Calculated properties

compound; space group; system; method; remark; result
Ba2MgIr4Ge4; Cmcm; crystal structure from r2SCAN, cell edges b, a, c in order of increasing length; r2SCAN+SOC; -; "ballistic conductance per area (across the (001) plane) 0.190 ×10¹⁵ S/m²; ballistic conductance per area (across the (100) plane) 0.210 ×10¹⁵ S/m²; ballistic conductance per area (across the (010) plane) 0.0715 ×10¹⁵ S/m²; ballistic conductance per area (across the (110) plane) 0.131 ×10¹⁵ S/m²; ballistic conductance per area (across the (101) plane) 0.204 ×10¹⁵ S/m²; ballistic conductance per area (across the (011) plane) 0.120 ×10¹⁵ S/m²"
FeB-type titanium monosilicide; Pnma; -; DFT (PBEsol); not checked against measurements; "ballistic conductance per area (across the (111) plane) 0.253 ×10¹⁵ S/m²; ballistic conductance per area (mean over all planes) 0.251 ×10¹⁵ S/m²"
SrAl2Ge2; P-3m1; DFT-r2SCAN optimised crystal structure; hybrid DFT (HSE06); "its Fermi surface is small, so slight doping could change this greatly; it has a gap, or nearly one, in some functional, so may be no metal; it may really have a gap in this method"; "ballistic conductance per area (across the (0001) plane) 0.00656 ×10¹⁵ S/m²; ballistic conductance per area (across the (10-10) plane) 0.0122 ×10¹⁵ S/m²; ballistic conductance per area (across the (11-20) plane) 0.0124 ×10¹⁵ S/m²; ballistic conductance per area (across the (10-11) plane) 0.0115 ×10¹⁵ S/m²"
ZrCuSi; Pnma; crystal structure from r2SCAN, cell edges b, a, c in order of increasing length; DFT (r2SCAN); -; "ballistic conductance per area (across the (001) plane) 0.323 ×10¹⁵ S/m²; ballistic conductance per area (across the (100) plane) 0.471 ×10¹⁵ S/m²; ballistic conductance per area (across the (010) plane) 0.344 ×10¹⁵ S/m²; ballistic conductance per area (across the (110) plane) 0.370 ×10¹⁵ S/m²; ballistic conductance per area (across the (101) plane) 0.431 ×10¹⁵ S/m²; ballistic conductance per area (across the (011) plane) 0.345 ×10¹⁵ S/m²"
cubic tin monophosphide; -; -; DFT (r2SCAN); not checked against measurements; "ballistic conductance per area (across the (001) plane) 0.727 ×10¹⁵ S/m²; ballistic conductance per area (across the (110) plane) 0.831 ×10¹⁵ S/m²; ballistic conductance per area (across the (111) plane) 0.875 ×10¹⁵ S/m²; ballistic conductance per area (mean over all planes) 0.817 ×10¹⁵ S/m²"
ditungsten nitride; I4_1/amd; -; TASK; "not checked against measurements; the lattice has imaginary phonons at 295 K in one or more functionals"; "ballistic conductance per area (across the (001) plane) 0.723 ×10¹⁵ S/m²; ballistic conductance per area (across the (100) plane) 0.871 ×10¹⁵ S/m²; ballistic conductance per area (across the (110) plane) 0.864 ×10¹⁵ S/m²; ballistic conductance per area (across the (101) plane) 0.862 ×10¹⁵ S/m²; ballistic conductance per area (across the (111) plane) 0.864 ×10¹⁵ S/m²; ballistic conductance per area (mean over all planes) 0.842 ×10¹⁵ S/m²"
Pt2B; P63/mmc; r2SCAN structure; LAK; the lattice has imaginary phonons at 295 K in one or more functionals; "ballistic conductance per area (across the (0001) plane) 0.726 ×10¹⁵ S/m²; ballistic conductance per area (across the (10-10) plane) 0.845 ×10¹⁵ S/m²; ballistic conductance per area (across the (11-20) plane) 0.875 ×10¹⁵ S/m²; ballistic conductance per area (across the (10-11) plane) 0.849 ×10¹⁵ S/m²"
LiRhSn4; I4/mcm; r2SCAN structure; DFT (r2SCAN); -; "ballistic conductance per area (across the (001) plane) 0.314 ×10¹⁵ S/m²; ballistic conductance per area (across the (100) plane) 0.147 ×10¹⁵ S/m²; ballistic conductance per area (across the (110) plane) 0.146 ×10¹⁵ S/m²; ballistic conductance per area (across the (101) plane) 0.223 ×10¹⁵ S/m²; ballistic conductance per area (across the (111) plane) 0.200 ×10¹⁵ S/m²"
CrB-type niobium monoboride; Cmcm; -; TASK; not checked against measurements; "ballistic conductance per area (across the (111) plane) 0.505 ×10¹⁵ S/m²; ballistic conductance per area (mean over all planes) 0.523 ×10¹⁵ S/m²"
Pt2Mo-type VNi2; -; -; LAK; not checked against measurements; "ballistic conductance per area (across the (111) plane) 1.32 ×10¹⁵ S/m²; ballistic conductance per area (mean over all planes) 1.08 ×10¹⁵ S/m²"
SrIrIn4; Pmma; r2SCAN structure, axes b < c < a; hybrid DFT (HSE06); -; ballistic conductance per area (across the (111) plane) 0.283 ×10¹⁵ S/m²
ZrCuGe; Pnma; crystal structure from r2SCAN, cell edges b, a, c in order of increasing length; r2SCAN+SOC; -; "ballistic conductance per area (across the (001) plane) 0.310 ×10¹⁵ S/m²; ballistic conductance per area (across the (100) plane) 0.452 ×10¹⁵ S/m²; ballistic conductance per area (across the (010) plane) 0.335 ×10¹⁵ S/m²; ballistic conductance per area (across the (110) plane) 0.360 ×10¹⁵ S/m²; ballistic conductance per area (across the (101) plane) 0.420 ×10¹⁵ S/m²; ballistic conductance per area (across the (011) plane) 0.333 ×10¹⁵ S/m²"